Simulation summary

r²SCAN+D3(BJ) gives AlBAs₂(112̄0) surface [R3m, rhombohedral] (7.3 Å thin film) a computed smallest direct gap of 1.315 eV. DFT-PBEsol predicts that B₂NP [Pmn2₁, orthorhombic] has a computed smallest direct gap of 0.624 eV. DFT-r2SCAN predicts that the (101) surface of BaBe2N2 [I4/mcm] (9.3 Å film) has a computed smallest direct gap of 2.065 eV. DFT-HSE06 predicts that the (100) surface of MgPb2Sn2Se5 [Imm2] (8.3 Å film) has a computed smallest direct gap of 1.572 eV. DFT-PBEsol predicts that the (0001) surface of Sr3CoC3N3 [P63/m] (5.3 Å film) has a computed smallest direct gap of 0.754 eV. DFT-HSE06 gives Cs₂KIrF₆(110) surface [Fm3̄m, cubic] (12.8 Å thin film) a computed smallest direct gap of 3.560 eV. In experiments on GaP0.5As0.5 (alloy, F-43m), the smallest direct gap is 2.04 eV (polycrystal, 1e+17 carriers per cm³, 300 K, electroreflectance). DFT-r2SCAN gives the (11-20) surface of CuPt-ordered Ga2PAs [R3m] (5.9 Å film) a computed smallest direct gap of 0.813 eV. r²SCAN+rVV10 gives a sheet of ordered Hf₀.₈Ti₀.₂S₀.₂Se₁.₈ [Cm, monoclinic] (layer count 1) a computed smallest direct gap of 0.463 eV. DFT-r2SCAN gives a (100) film of SrTiN2 (about 10 Å thick) a computed smallest direct gap of 1.585 eV. DFT-PBEsol predicts that HgGa₄Sb₄Te(112̄0) surface [R3m, rhombohedral] (4.4 Å thin film) has a computed smallest direct gap of 1.307 eV. DFT-HSE06 predicts that KZrSe₂F(010) surface [P2₁/m, monoclinic] (5.7 Å thin film) has a computed smallest direct gap of 1.579 eV. DFT-HSE06 predicts that CaSn₂Te₃ [Immm, orthorhombic] has a computed smallest direct gap of 1.028 eV. DFT-PBEsol predicts that the (10-10) surface of CdHgS2 [R-3m] (7.1 Å film) has a computed smallest direct gap of 0.329 eV. HSE06+D3 predicts that a sheet of Sr₂SnI₆ [C2/m, monoclinic] (layer count 1) has a computed smallest direct gap of 3.450 eV and a hole mass (harmonic mean over directions) of 1.241 m_e. Measurements on bulk ZnGeN2 (Pna21) find a band gap of 3.4 eV (direct). HSEsol predicts that the (110) facet of zinc germanium nitride (ZnGeN₂) [I4̄2d, tetragonal] (9.6 Å thin film) has a computed smallest direct gap of 2.709 eV. r²SCAN+rVV10 predicts that LaO₂(010) surface [Immm, orthorhombic] (13.2 Å thin film) has a computed smallest direct gap of 3.531 eV.